* CsPbI₃ (cesium lead iodide) (space group Pm-3m, cubic): r²SCAN+D3(BJ) C44 4.44 GPa, polycrystalline Poisson's ratio ν (Hill average) 0.296, longitudinal wave speed c_L in a polycrystal 2.444 km/s, shear sound speed (polycrystalline) 1.316 km/s, Debye characteristic temperature from elastic data 119.0 K
* ZnReN₂ (space group P6₃/mmc, hexagonal): r²SCAN+rVV10 mean density of states in a window of roughly ±0.2 eV centred on E_F 0.259 states/eV per atom
* TaCrN₂ (space group Pmm2, orthorhombic): MACE-MPA-0 (machine-learned potential) cell volume per atom 9.7 A^3/atom
* VCoB₂ (space group I-4m2, tetragonal): DFT (LDA) (remark: doubtful: it includes the strain energy of another functional's geometry) formation energy -0.71 eV per atom